Calculated properties

- InAlTe3 (P2_1/m), strained +2.4% in shear between [010] and [001]: MACE-MPA-0+D3(BJ) (machine-learned potential) (remark: without LO-TO splitting) highest-frequency Γ mode without LO–TO splitting 354 cm^-1
- CdBe3S3Se (Pmm2), ε_[100] = +3%, uniaxial: HSE06 (remark: without LO-TO splitting) highest-frequency Γ mode without LO–TO splitting 607 cm^-1
- C49 hafnium digermanide, -4.5% (010) biaxial strain: MACE-MPA-0 (machine-learned potential) (remark: without LO-TO splitting) highest-frequency Γ mode without LO–TO splitting 270 cm^-1
- Hf3Mg2 (R-3m): MACE-MPA-0 (machine-learned potential) (remark: without LO-TO splitting) highest-frequency Γ mode without LO–TO splitting 295 cm^-1
- Ti2FeH2 (I4/mmm): PET-OMat-S (machine-learned potential) (remark: without LO-TO splitting) highest-frequency Γ mode without LO–TO splitting 1292 cm^-1
- Al5P2AsN2 (I-4m2): PET-MAD-S 1.6 (machine-learned potential) (remark: without LO-TO splitting) highest-frequency Γ mode without LO–TO splitting 604 cm^-1
- GaGeP (P3m1): PET-OMat-S (machine-learned potential) (remark: without LO-TO splitting) highest-frequency Γ mode without LO–TO splitting 354 cm^-1
- Ca2Au2AsBi (P3m1): PBEsol (remark: without LO-TO splitting) highest-frequency Γ mode without LO–TO splitting 212 cm^-1
- MgAu5As (P4/mmm): PBEsol (remark: without LO-TO splitting) highest-frequency Γ mode without LO–TO splitting 230 cm^-1
- In5GaSb6 (C222): r2SCAN (remark: without LO-TO splitting) highest-frequency Γ mode without LO–TO splitting 198 cm^-1
- AgCu2Br4 (I-4): GFN1-xTB (tight binding) (remark: without LO-TO splitting) highest-frequency Γ mode without LO–TO splitting 201 cm^-1
- ordered AgIn0.5Al0.5SSe (P1): MACE-MPA-0 (machine-learned potential) (remark: without LO-TO splitting) highest-frequency Γ mode without LO–TO splitting 394 cm^-1
- In3Al2N3Sb2 (R3m): PBEsol (remark: without LO-TO splitting) highest-frequency Γ mode without LO–TO splitting 764 cm^-1
- Ba2Pt3 (R-3m): HSE06 (remark: without LO-TO splitting) highest-frequency Γ mode without LO–TO splitting 192 cm^-1
- Zr4Sc2C3 (C2/m): PET-MAD-S 1.6 (machine-learned potential) (remark: without LO-TO splitting) highest-frequency Γ mode without LO–TO splitting 546 cm^-1
- CoSr2I6 (C2/m): r²SCAN+rVV10 (remark: without LO-TO splitting) highest-frequency Γ mode without LO–TO splitting 214 cm^-1
- PbSn4Se5 (R-3m): r2SCAN (remark: without LO-TO splitting) highest-frequency Γ mode without LO–TO splitting 158 cm^-1
- TaNi (P4/nmm), -0.75% (001) biaxial strain: r2SCAN (remark: without LO-TO splitting) highest-frequency Γ mode without LO–TO splitting 228 cm^-1
- Ba2HfOS3 (Immm): r²SCAN+D3(BJ) (remark: without LO-TO splitting) highest-frequency Γ mode without LO–TO splitting 374 cm^-1
- LaNi2Mg (R-3m): SevenNet-l3i5 (machine-learned potential) (remark: without LO-TO splitting) highest-frequency Γ mode without LO–TO splitting 311 cm^-1
- ordered In0.4Ga0.4Al0.2As (I-4m2), lattice fixed to that of In2Ga2AlSb5: PET-OMAD-S (machine-learned potential) (remark: without LO-TO splitting) highest-frequency Γ mode without LO–TO splitting 288 cm^-1
- ordered In0.75Ga0.25Se0.5S0.5 (R3m), +2% (0001) biaxial strain: rVV10 (remark: without LO-TO splitting) highest-frequency Γ mode without LO–TO splitting 257 cm^-1
- Ba2ZnPb (Fm-3m): PBEsol+SOC (remark: without LO-TO splitting) highest-frequency Γ mode without LO–TO splitting 87 cm^-1
- Mg2NiPd (Fm-3m): PBEsol (remark: without LO-TO splitting) highest-frequency Γ mode without LO–TO splitting 308 cm^-1